First-principles data

a-SiO2 with a surface OH coverage of 4.1 per nm², reaction C4H10O3P* + H2O → BuPO3H2 + OH* at a full inhibitor layer of butylphosphonic acid (bound by BuPO3H2 + OH* → PC4H10O3* + H2O; 3.4 per nm²), cell footprint 1.45 nm² by HSE06-D3(BJ)//r2SCAN+rVV10 (remark: r2SCAN+rVV10 missed its lab check on layers' densities and losses; one patch of a glass that a learned potential made; the saddle covers only part of the step; the slab has a lower form; the top comes before the co-reactant splits) -> energy barrier with respect to the adsorbed state 1.42 eV, ETS relative to the separated reactants 0.58 eV
Si(111) covered by 1 ML H (one per top Si atom), etch step (*Si)GeBr3 → *SiBr + GeBr2(g) (GeBr2 leaving), simulation cell with a 1.15 nm² cross-section parallel to the surface by RPBE//r2SCAN+rVV10 (remark: r2SCAN+rVV10 missed its lab check on barriers) -> barrier height 0.91 eV, ETS − E_products(ads) 0.99 eV